First-principles data

| Formula | Space group | Case | Theory | Remark | Result |
|---|---|---|---|---|---|
| gaseous Al(NEtMe2)⁺ | - | singlet, cation of: (ethyldimethylamine)aluminium | ωB97X-D3(BJ) | - | Al Hirshfeld charge 0.48 e; Hirshfeld charge on the ethyldimethylamine ligand 0.51 e |
| neutral C atom interacting with a neutral Ga atom in vacuum | - | lowest-energy state found, with respect to the isolated atoms | scalar-relativistic Hartree-Fock | not checked against measurements | pair interaction energy at an interatomic distance of 0.9 Å 48.90 eV; pair interaction energy at an interatomic distance of 1 Å 31.83 eV; pair interaction energy at an interatomic distance of 1.1 Å 20.74 eV; pair interaction energy at an interatomic distance of 1.2 Å 12.79 eV; pair interaction energy at an interatomic distance of 1.3 Å 7.455 eV; pair interaction energy at an interatomic distance of 1.4 Å 4.008 eV |
| bilayer of MoSSe (S-Mo-Se from the bottom) sliding from AbA BaB to AbA CbC stacking | - | stacking notation starts at the bottom, capitals mark anions | HSE06-D3(BJ) on r2SCAN+rVV10 geometries | not checked against measurements | change in the electrostatic potential rise from the vacuum below to the vacuum above -14.2 mV; switchable out-of-plane polarization P_2D (half the absolute change in dipole per area) 0.063 pC/m |
| adsorbed MoF6 on silicon-terminated MoSi2(10-11) (hexagonal polymorph) | - | - | detailed balance with unit sticking on rev-vdW-DF2 | this method missed its lab check on binding energies; the surface itself rearranges | log10 of the thermal desorption rate constant k_des in s⁻¹ at 200 °C -3.7; log10 of the thermal desorption rate constant k_des in s⁻¹ at 300 °C -0.5; log10 of the thermal desorption rate constant k_des in s⁻¹ at 400 °C 1.8 |
| 2×1-reconstructed Si(100) slab with both atoms of every dimer singly H-terminated | - | surface Si atom (bonded to 3 Si, and to Ru of the adsorbate; 1.4 Å below the adsorbate-free surface's top heavy atom) beside reacted RuO4 (split into O2Ru (on Si) and 2 × O (on Si)), adsorption density 0.85 nm⁻² | r2SCAN ΔSCF on r2SCAN+rVV10 geometries | its lab check passed, but had no case like this; other products may be lower | Si 2p3/2 XPS peak position on a binding-energy scale zeroed at the adsorbate-free surface's vacuum level and calibrated with one measured line 103.40 eV; ΔE_B(Si 2p3/2) relative to the substrate line -0.45 eV; Si 2p3/2 core-level shift excluding final-state screening, relative to the same line of the substrate -0.51 eV; final-state contribution to the Si 2p3/2 core-level shift relative to the substrate peak 0.06 eV |
| amorphous form of InGaZnO4 | - | O atom (neighbours Ga at 1.82 Å (which has 4 O), Zn at 1.98 Å (4 O), In at 2.10 Å (5 O)), defect-free quenched configuration #6, spectral broadening 1 eV, measured ZnO peak used as the energy calibration standard | r2SCAN with a full core hole | not checked against measurements; a learned potential made the glass | σ_peak (O K-edge absorption, 1st of 3 peaks) 1.10 Mb; oxygen K-edge photoabsorption cross section at peak 2 of 3 0.89 Mb; O K-edge XANES peak cross-section (peak 3 of 3) 0.59 Mb |
| Nb7P4 | C2/m | r2SCAN structure, axes b < c < a | HSE06 + Boltzmann transport with a constant relaxation time | the same calculation in r2SCAN missed its lab check on Hall coefficients for a constant mean free path | directional mean of the ordinary Hall coefficient for ω_cτ ≪ 1 at 295 K (R_H < 0 for electrons) -4.33 ×10⁻¹⁰ m³/C |
| bare Mo(110) | - | H2O adsorbed on a full inhibitor layer of butanal (bound by butanal → C4H7O* + ½ H2; 5.9 per nm²), 1.54 nm² cell, gas at 10 Pa | transition-state theory on optB88-vdW//r2SCAN+rVV10 | r2SCAN+rVV10 missed its lab check on layers' densities and losses; the reference surface relaxed to a lower form | lg θ_eq for molecular adsorption at 250 °C, with no reactions considered -9.9 |